Within r2SCAN, diffusion of the pair of substitutional Cu and a vacancy on Ta sites along the (11-22) twin boundary in WC-type TaN (remark: not checked against measurements; not relaxed in its magnetic state) is found to have an excess migration barrier over bulk for the easiest direction of -0.19 eV and a migration barrier in the easiest direction minus the bulk's, plus the segregation energy of -3.66 eV.